* Co2PdGe [Fm-3m, #225]: DFT (r2SCAN) net moment 0.78 μB/atom
* WVS4 [P-3m1], +2% biaxial strain in the (0001) plane: DFT (LDA) net moment 0.00 μB/atom
* Sr2ZrRuO6 [P4/mmm, #123], under 8 GPa pressure: DFT (PBE) (remark: doubtful) net moment 0.15 μB/atom
* NiAlF5 [C2/m, #12], +0.8% (001) biaxial strain: PBEsol+U net moment 0.00 μB/atom